Computed values

Sn2BiSbTe5 (P1), P1 order with 67% unlike pairs by PBEsol → energy relative to the ordered Cm structure 0.464 meV per atom
ordered Hf0.5Zr0.5SSe (P1) by PET-OMAD-S (machine-learned potential) (remark: doubtful: it includes the strain energy of another functional's geometry) → energy relative to the ordered Cm structure -0.037 meV per atom